Computed values

AlN(0001), with NH2 on three in four of the top Al atoms and NH3 on the rest, etch step *Al + *NH2 + HI(g) → *Al-I + NH3(g) (HI turning NH2 into NH3), 1.00 nm² cell by r2SCAN+rVV10 (remark: the polar slab has an unscreened field; the saddle covers only a later part of the step; the saddle may be that of another motion) → Al-I distance at the transition state (a bond that the reaction forms) 4.15 Å, N-H distance at the transition state (a bond that the reaction forms) 1.03 Å, iodine–hydrogen separation in the transition state for the bond that breaks 2.53 Å, nitrogen–aluminum separation in the transition state for the bond that breaks 1.93 Å